First-principles data

We ran rev-vdW-DF2 on the reaction Ir(CH2CHCH2)(CO)3(g) + 6 N2O(g) → Ir(s) + 3 CO2(g) + 3 CO(g) + 5/2 H2(g) + 6 N2(g) (remark: this method missed its lab check, putting depositions too far uphill) and found that its reaction energy without zero-point or thermal corrections is -11.71 eV, its reaction Gibbs energy at 200 °C with all gaseous species at partial pressures of 1 bar is -17.42 eV, its reaction Gibbs energy at 300 °C with all gaseous species at partial pressures of 1 bar is -18.43 eV and its reaction Gibbs energy at 400 °C with all gaseous species at partial pressures of 1 bar is -19.45 eV.
When the reaction Co(EtCp)2(g) + 5 CH3OH(g) → Co(s) + 7 C2H4(g) + 5 HCHO(g) is calculated with RPBE//rev-vdW-DF2 (remark: this method missed its lab check, putting depositions too far uphill), the reaction energy without zero-point or thermal corrections is 5.82 eV, the reaction Gibbs energy at 200 °C with all gaseous species at partial pressures of 1 bar is 0.39 eV, the reaction Gibbs energy at 300 °C with all gaseous species at partial pressures of 1 bar is -0.57 eV and the reaction Gibbs energy at 400 °C with all gaseous species at partial pressures of 1 bar is -1.51 eV.
We ran optB88-vdW//rev-vdW-DF2 on the reaction MoH2Cp2(g) + 2/3 H2(g) → Mo(s) + 10/3 CH3CCH(g) (remark: this method missed its lab check, putting depositions too far uphill) and found that its reaction energy without zero-point or thermal corrections is 4.12 eV, its reaction Gibbs energy at 200 °C with all gaseous species at partial pressures of 1 bar is 2.30 eV, its reaction Gibbs energy at 300 °C with all gaseous species at partial pressures of 1 bar is 1.91 eV and its reaction Gibbs energy at 400 °C with all gaseous species at partial pressures of 1 bar is 1.53 eV.
When the 1:6 reaction of gaseous TiF4 and SiH3Cl yielding one formula unit of solid TiSi2 plus SiF4(g), 3 SiH2Cl2(g) and 6 H2(g) is calculated with rev-vdW-DF2 (remark: this method missed its lab check, putting depositions too far uphill), the reaction energy without zero-point or thermal corrections is -1.76 eV, the reaction Gibbs energy at 200 °C with all gaseous species at partial pressures of 1 bar is -3.04 eV, the reaction Gibbs energy at 300 °C with all gaseous species at partial pressures of 1 bar is -3.28 eV and the reaction Gibbs energy at 400 °C with all gaseous species at partial pressures of 1 bar is -3.53 eV.